Calculated properties

amorphous oxide of In and Ga in the atomic ratio 1:5, O atom (bonded to 3 Ga at 1.87 to 1.92 Å), quenched, defect-free, sample ID 3 / r2SCAN (remark: such values missed their lab check; a learned potential made the glass) / ¹⁷O quadrupole coupling constant (C_Q): 5.37 MHz / electric-field-gradient (EFG) asymmetry η: 0.39
amorphous oxide of In and Zn in the atomic ratio 2:1, O atom (bonded to 4 In at 2.11 to 2.24 Å) (the lower in coupling of 2 such), quenched, defect-free, sample ID 7 / r2SCAN (remark: such values missed their lab check; a learned potential made the glass) / ¹⁷O quadrupole coupling constant (C_Q): 1.53 MHz / electric-field-gradient (EFG) asymmetry η: 0.61
amorphous phase of In-Ga-Zn-O with 1:4:1 cation stoichiometry, O atom (bonded to 1 In and 2 Ga; 2.53 Å from the defect) at an O vacancy holding one H (charge +1; as H on metal; the missing O was bonded to 3 Ga; nearest metals Ga at 1.7 Å, Ga at 1.9 Å, Ga at 2.4 Å, Ga at 3.6 Å and Ga at 3.8 Å) / LAK on r2SCAN geometries (remark: such values missed their lab check; a learned potential made the glass) / ¹⁷O quadrupole coupling constant (C_Q): 5.10 MHz
amorphous phase of In-Ga-Zn-O with 2:1:3 cation stoichiometry, O atom (bonded to 1 In, 1 Ga and 2 Zn; 2.81 Å from the defect) at an O vacancy (charge +2; the missing O was bonded to 2 In and 1 Zn; nearest metals In at 2.3 Å, In at 2.5 Å, Zn at 2.8 Å, Ga at 2.9 Å and Ga at 3.0 Å) / HSE06 on r2SCAN geometries (remark: such values missed their lab check; a learned potential made the glass) / ¹⁷O quadrupole coupling constant (C_Q): -2.88 MHz